First-principles data

| compound | symmetry | theory | result |
|---|---|---|---|
| orthorhombic La11Ni4Al9 | Cmmm, #65 | DFT (r2SCAN) | La 5d partial density of states at the Fermi level per eV per La atom 0.64; La 4f partial density of states at the Fermi level per eV per La atom 0.095; Ni 3d partial density of states at the Fermi level per eV per Ni atom 0.29; Al 3p partial density of states at the Fermi level per eV per Al atom 0.39 |
| Ti2RuPt | P4/mmm | DFT (r2SCAN) | Ti 3d partial density of states at the Fermi level per eV per Ti atom 1.40; Ru 4d partial density of states at the Fermi level per eV per Ru atom 0.45; Pt 5d partial density of states at the Fermi level per eV per Pt atom 0.49 |